* ferroelectric orthorhombic HfO2, N-for-O substitution adjacent to a Sr-for-Hf substitution (N_O–Sr_Hf), charge +2, at a 3-fold site of O, C1 symmetry, local vibrational mode: the 2nd highest of 2, an asymmetric O-N-O stretch: DFT-r2SCAN (remark: its lab check passed, but had no case like this) vibrational frequency in the harmonic approximation 950 cm⁻¹, harmonic LVM frequency (defect nitrogen as ¹⁵N instead of ¹⁴N) 931 cm⁻¹, ω_harm (¹⁶O→¹⁸O, one O at 1.37 Å from defect N) 934 cm⁻¹
* Ti–O bond cleavage by F⁻ in the titanium silicate cluster model Ti(OSiH3)2(OH)-OSiH3 in aqueous solution, 3 further explicit waters, etchant at 1 mol/L, a path on which the metal first binds the new group: ωB97M-V/C-PCM//B3LYP-D4 (remark: this method missed its lab check; the vibrations don't confirm a saddle; includes the metal's uptake of water; the metal may hold too few waters; forms with a further bridge, which can be much lower, were left out) free energy of the third transition state (Ti-O bond breaking) with respect to the isolated reactants at 25 °C 14.3 kJ/mol
* reactant complex of the gas-phase protolysis Ta((CH3)3CN)(N(CH3)2)3 + HCOOH → Ta((CH3)3CN)(N(CH3)2)2(HCOO) + HN(CH3)2, singlet: r²SCAN-D4//ωB97X-D3(BJ) (remark: not checked against measurements) enthalpy relative to the separated reactants at 298 K -49.5 kJ/mol
* the aqueous cleavage of the Si-N bond of Si(CH3)(OH)2-NHSiH3 (a cluster model of SiCN) by OH⁻ with N(CH3)4⁺, 3 further explicit waters, etchant at 1 mol/L, its parts already together, associative path: ωB97M-V/SMD//B3LYP-D4 (remark: this method missed its lab check; ωB97M-V's Si-N barriers are far below those from measured etch rates) gas-phase electronic contribution to the activation free energy at 25 °C -1.3 kJ/mol, contribution of implicit solvation to the free energy of activation at 25 °C 63.5 kJ/mol, ΔZPVE term in ΔG‡ (25 °C) -2.0 kJ/mol, thermal enthalpy contribution to the Gibbs free energy of activation at 25 °C -6.8 kJ/mol, entropy term (-TΔS) of the free energy barrier at 25 °C 16.5 kJ/mol
* otherwise clean InN(11-20) surface, reaction NH3(g) + Cl* → NH2* + HCl(g) (exchange with a surface group; the molecule's H atom bonds to the surface group's Cl atom, and the rest of the molecule stays on the surface) at a surface In atom, a neighbouring N bears H, 1.40 nm² cell: r²SCAN+rVV10 (remark: not checked against measurements; no saddle was found; the reference surface relaxed to a lower form; the surface rearranged as it relaxed) activation barrier relative to the adsorbed state 3.08 eV
* free-standing (001) slab of monoclinic (P21/c) Hf0.5Zr0.5O2 with 6 cation layers, Hf and Zr in alternate planes, 2×1 cell, bare, doped with 2 La for Hf and 1 O vacancy per 53 Å² cell, dopants in the middle layers: r²SCAN+rVV10 (remark: not checked against measurements; its sign can depend on which middle layer the dopants took) vacuum-level step of the doped film minus that of the undoped film (each as the originally higher-level face minus the other) -0.24 eV
* gaseous SnH(OMe)3, name: hydridotrimethoxotin: binary-encounter-Bethe (BEB) theory on G0W0 levels//ωB97X-D3(BJ) (remark: not checked against measurements) total ionisation cross section σ_ion for 100 eV electrons 18.1 Å², total ionisation cross section σ_ion for 200 eV electrons 14.7 Å², total ionisation cross section σ_ion for 500 eV electrons 8.79 Å², total ionisation cross section σ_ion for 1000 eV electrons 5.36 Å²
* V_O–N complex near the a-Al2O3/β-Ga2O3(-201) interface, 0.7 Å into the amorphous Al2O3 from interface 2: HISS (remark: one site in one model; a metastable level in HSE06; the defect moves or rebonds away from this site; includes a wider rearrangement of the stack; an unsure charge correction; the same calculation in HSE06 missed its lab check) E(+4/+3) − EV(β-Ga2O3) 3.12 eV
* a regular Si-Si bond with added H and F near the interface of SiO2 on Si(001) (model 3), 1.6 Å into the Si from interface 1: DFT-r2SCAN (remark: one site in one model; its depth differs with its charge; not checked against measurements) H + F binding energy vs. free atoms, positive when bound, at fixed charge state 0 7.04 eV, binding energy (positive if bound) relative to a free H atom and a free F atom (Fermi level at the VBM of Si) 7.04 eV, binding energy (positive if bound) relative to a free H atom and a free F atom (Fermi level at mid-gap of Si) 7.04 eV, binding energy (positive if bound) relative to a free H atom and a free F atom (Fermi level at the CBM of Si) 7.04 eV
* rearranged form of bare monoclinic ZrO2(001), after replacing 0.9 O per nm² by S, 1.07 nm² cell: r²SCAN+rVV10 modification-induced vacuum level shift, measured against the potential deep inside the slab 0.11 eV
* aqueous [NiI2(H2O)4], octahedral, triplet: B3LYP-D4/C-PCM with no outer waters d(Ni–I) 2.783 Å, Ni–O(water) bond distance 2.108 Å
* one Cu atom adsorbed on the Ag(111) slab with an applied equibiaxial tensile strain of 3%: DFT-PBEsol (remark: the same calculation in r2SCAN+rVV10 missed its lab check on metal adatoms) ΔE_ads from the free atom (negative = exothermic) -2.736 eV
* F-exchanged Ge(100)-(2×1):H (one H per dimer atom) with 6.3 H per nm² converted to F, 1.28 nm² cell: r²SCAN+rVV10 average Bader charge, before surface modification, on surface Ge atoms that receive 1 added F 0.31 e, mean QTAIM (Bader) atomic charge of surface Ge in the modified surface, 1 added F attached 0.72 e, average backbond length to Ge before the modification for surface Ge bound to 1 of the added F (intact backbonds only) 2.463 Å, avg. Ge-Ge back bond length, modified surface, intact bonds, surface Ge with 1 added F 2.470 Å
* Ru(CH2CHCHCH2)(CO)3 on NH/Ru(0001) at a precoverage of 7.5 NH/nm², 1.59 nm² cell: RPBE//rev-vdW-DF2 (remark: the same calculation in rev-vdW-DF2 missed its lab check on clean surfaces; a ligand is bound by another atom than usual; the layer has a lower arrangement that the search missed; it binds differently on the clean surface) change in E_ads with respect to the pristine surface (positive = less strongly bound) 1.77 eV
* α-cristobalite SiO2(101) with 4.9 single silanols per nm², band of the bend of OH bonded to Hf and Si (one mode per cell) at the reacting site after the step O-H* + HfI4 → O-HfI3* + HI, 1.6 nm² cell: r²SCAN+rVV10 (remark: such values missed their lab check in r2SCAN+rVV10; the product may have lower forms) vibrational frequency in the harmonic approximation 1153 cm⁻¹, harmonic wavenumber ν̃ of the deuterated analogue (D instead of H) 873 cm⁻¹
* diffusion of nitrogen along a Σ7 (321)[-111] symmetrical tilt grain boundary in face-centered cubic iridium: RPBE (remark: the same calculation in r2SCAN missed its lab check) activation energy for diffusion along [-111] (including any defect formation energy) 0.90 eV, activation energy for diffusion along [1-45] (including any defect formation energy) 1.11 eV, activation energy difference relative to bulk diffusion, along the easiest direction -1.10 eV, lowest grain-boundary diffusion activation energy relative to bulk, including the segregation energy -2.10 eV
* 4H-SiC, As-for-Si substitution adjacent to H at an interstitial site (As_Si–H_i), on the quasi-cubic site of Si, net spin 0 μB at charge +2 and 1 μB at charge +1, in a metastable form at charge +2: DD-r²SCAN (remark: one charge is never the lowest (negative U); the pair isn't bound at some charges; one vibration describes it poorly; such values missed their lab check) Huang-Rhys parameter for charge state +2, from the relaxed geometry of charge state +1 9.3, effective phonon energy ħΩ in charge state +2, along the +2/+1 configuration coordinate 153 meV, effective phonon energy ħΩ in charge state +1, along the +2/+1 configuration coordinate 148 meV
* a Ga vacancy near the interface of HfO2 on GaN(0001), 1.6 Å into the GaN from interface 2, the N face, (000-1), of GaN against HfO2, at a site bonded to 4 N: DFT-HSE06 (remark: one site in one model; one charge is only metastable; includes a wider rearrangement of the stack; not converged with the cell's size; this method missed its lab check) (-1/-2) charge transition level above the VBM of GaN 3.42 eV, distance below the GaN CBM of the Fermi level at which charge states -1 and -2 have equal formation energy -0.21 eV, thermodynamic transition level ε(-1/-2) relative to the valence band maximum of amorphous HfO2 4.09 eV, trap level (-1/-2) below EC of a-HfO2 1.46 eV
* cleavage of the Si–O bond by aqueous OH⁻ in the Si(OSiH3)2F-OSiH3 cluster model of SiO2, 3 further explicit waters, etchant at 1 mol/L, associative path: ωB97M-V/C-PCM//B3LYP-D4 (remark: this method missed its lab check; the change with temperature is unreliable) log10 of the per-bond transition state theory rate in s⁻¹ at 80 °C in 1 M etchant 5.7
* tungsten carbide WC (P-6m2), S at an interstitial site (S_i), most stable site, S taken from H2S with release of H2: PBEsol on rescaled r²SCAN geometries (remark: not checked against measurements) heat of solution without zero-point correction 5.86 eV, solution energy with zero-point vibrational energy (ZPVE) evaluated at the r2SCAN level 5.82 eV
* α-Al2O3 (R-3c), Sc-for-Al substitution (Sc_Al), charge +1, spin 1/2, about C1 symmetry, nucleus: O with 3 Al at 1.86 to 2.01 Å, with the most spin: DFT-HSE06 integrated p spin density inside the atomic PAW sphere 0.509 electrons
* amorphous In-Zn oxide (In:Zn = 1:3), O atom (bonded to 2 In and 2 Zn; 3.64 Å from the defect) at interstitial H (charge -1; as a hydroxyl; nearest metals In at 2.4 Å, In at 2.5 Å, Zn at 2.6 Å, Zn at 2.8 Å and In at 3.0 Å): DFT-r2SCAN (remark: not checked against measurements; a learned potential made the glass; it may ionize in a larger cell; metals trap two of the electrons, and in HSE06 such forms are almost never as stable as charge +1; without the cell's charged background, about 0.2 eV higher per unit of positive charge; with the core hole its sign may differ) O 1s binding energy shift in the initial-state approximation, relative to the O mean in the pristine film -0.13 eV, initial-state oxygen 1s core-electron binding energy minus that of the same atom without the defect 0.03 eV
* gaseous La(iPr-fmd)2, name: bis(N,N'-diisopropylformamidinato)lanthanum: binary-encounter-Bethe (BEB) theory on G0W0 levels//ωB97X-D3(BJ) (remark: not checked against measurements) total ionisation cross section σ_ion for 50 eV electrons 54.4 Å², total ionisation cross section σ_ion for 70 eV electrons 56.7 Å², total ionisation cross section σ_ion for 100 eV electrons 54.6 Å², total ionisation cross section σ_ion for 200 eV electrons 42.7 Å², total ionisation cross section σ_ion for 500 eV electrons 24.8 Å², total ionisation cross section σ_ion for 1000 eV electrons 15.0 Å²
* gaseous antimony triiodide (SbI3), Sb atom (bonded to 3 I), isolated molecule: all-electron r²SCAN ΔSCF on r²SCAN+rVV10 geometries (remark: its lab check passed, but lacked some of these elements) Sb 3d5/2 chemical shift referenced to the antimony atom bonded to 3 H in the free SbH3 molecule 1.06 eV
* clean Pt(111) surface, C atom (in C2H5; bonded to 3 H and C; one of 2 alike) of reacted GaEt3 (split into C2H5Ga (on Pt) and 2 × C2H5 (on Pt)), coverage 0.94 per nm²: r²SCAN ΔSCF on r²SCAN+rVV10 geometries (remark: its lab check passed, but had no case like this; other products may be lower) BE(C 1s) relative to the Fermi edge with single-line experimental calibration 283.67 eV
* reaction Rh(EtCp)(chd)* + O* → Rh(chd)* + cyclo[C(CH2CH3)(O)CHCHCHCH]* on Rh(111) precovered with 7.6 O per nm², 1.57 nm² cell, chd: 1,3-cyclohexadiene: harmonic transition-state theory on r²SCAN+rVV10//rev-vdW-DF2 (remark: the same calculation in rev-vdW-DF2 missed its lab check on clean surfaces' barriers; the energy of spin polarization is rev-vdW-DF2's; the layer rearranges into a lower form than its reference; includes a transfer of charge that depends on the cell, and is probably overstated; the layer has a lower arrangement that the search missed; the layer rearranges into a higher form than its reference, and a lower one may exist; the search may have missed a lower arrangement of the layer; the path may rise further; only an estimate, as no saddle converged; the slab's lower magnetic state isn't used; may be too fast, as any rise to the separated fragments isn't counted) log10 of the forward rate constant in site⁻¹ s⁻¹ at 200 °C and unit coverages -4.3, log10 of the forward rate constant in site⁻¹ s⁻¹ at 300 °C and unit coverages -1.4, log10 of the forward rate constant in site⁻¹ s⁻¹ at 400 °C and unit coverages 0.6
* amorphous InGaZnO4 of low density (4.75 g/cm³), O atom (bonded to 2 In and 1 Zn; 3.13 Å from the defect) at an O vacancy with one H 3.0 Å away (charge -1; as H on metal; the missing O was bonded to 2 In and 1 Zn; the metals nearest to the vacant site are In at 1.4 Å, In at 2.4 Å, Zn at 2.6 Å, Ga at 3.1 Å and In at 3.7 Å): HSE06 on r²SCAN geometries (remark: such values missed their lab check; a learned potential made the glass; metals trap two of the electrons, and in HSE06 such forms are almost never as stable as charge +1) ¹⁷O quadrupolar coupling constant C_Q 4.56 MHz
* bare ZrN(100), ordered monolayer of the carboxylic acid C5H10O2 (R-COOH → RCOO* + ½ H2, R = butyl), 4.77 molecules per nm², 1 per cell: rev-vdW-DF2 total number of gauche linkages in the tails 0 per cell, average number of bonds to the surface 2 per molecule, mean d(O_mol–Zr_surf) 2.20 Å
* indium segregated at the Cu(111)∥C-terminated 3C-SiC(-1-1-1) coincidence interface, one solute atom per 0.72 nm², matched at 13:9 surface cells, rotated by 13.9°, SiC strained by -1.4% and -1.4%: DFT-r2SCAN (remark: this method missed its lab check; an idealized interface, with no sites tried inside the SiC) free-surface minus interface segregation energy per solute atom (Rice-Wang, negative = embrittling), with the solute on the Cu fracture surface -1.11 eV, W_sep(segregated) − W_sep(clean), solute on the Cu free surface -0.25 J m-2
* vacancy-compensated C-doped tetragonal Hf0.5Zr0.5O2 (P42/nmc), with C on 3.12% of anion sites and vacancies on 3.12% of O sites, stress-free, one quasi-random Hf16Zr16C2O60 cell: r²SCAN+rVV10 mean Hf charge state from Bader partitioning, positive for electron loss 2.71 e, mean Zr charge state from Bader partitioning, positive for electron loss 2.65 e, mean O charge state from Bader partitioning, positive for electron loss -1.36 e, mean C charge state from Bader partitioning, positive for electron loss -1.98 e
* saturated GaN(10-10) with one Ga–NH2 bond per topmost Ga and one N–H bond per topmost N, band of the Ga-N stretch of NH2 bonded to Ga and Hf (mixed with the Ga-N stretch of NH bonded to Ga and Hf; Hf-N stretch of NH bonded to Ga and Hf; one mode per cell) at the reacting site after the step N-H* + HfCl4 → N-HfCl3* + HCl, 1.0 nm² cell: rev-vdW-DF2 (remark: the product may have lower forms) vibrational frequency in the harmonic approximation 510 cm⁻¹
* O vacancy close to the Ge(001)/SiO2 interface, 0.5 Å into the amorphous SiO2 from interface 1, total charge 0, reaction: Si-Ge + H2 → Si-H + H-Ge: DFT-HSE06 (remark: one path at one site in one model; an end point may not be fully relaxed; may include a change elsewhere in the stack; the path dips below its start; the reactants have a lower arrangement; not checked against measurements) relative energy of the initial state (zero: separated neutral site and H2 gas molecule) 0.95 eV